1. triclinic Pt2NiPdS8 in P-1: HSE06+D3(BJ) ΔHf -0.44 eV/atom
2. tetragonal In2Ga2BAs5 in I-4m2, (100) surface, 7.9-Å-thick slab: PET-MAD-S 1.6+D3(BJ) (machine-learned potential) surface energy 0.69 J/m^2
3. rhombohedral ZnInAsTe in R3m, (11-20) surface, 8.6-Å-thick slab: r2SCAN+rVV10 surface energy 0.56 J/m^2
4. A15 V3Pd, indium-for-vanadium substitution (In_V), sublattice concentration 1/24: r2SCAN+rVV10 DOS near EF (about ±0.4 eV) 1.138 states/eV per atom
5. Al4Hf2ZrC6 in R-3m: SCAN+rVV10 DOS near EF (about ±0.4 eV) 0.121 states/eV per atom
6. tetragonal Nb2Fe in I4/mmm, (100) surface, 6.2-Å-thick slab: r2SCAN+rVV10 work function 3.98 eV
7. monoclinic K2MgZrSe2S2 in P2/m: r2SCAN average bond length from S to its 3 closest atoms 2.672 Å, average bond length from Se to its 3 closest atoms 2.694 Å
8. Co4Ni in C2/m, (100) surface, 3.5 Å film: MS-PBEl net magnetic moment μ 1.69 μB/atom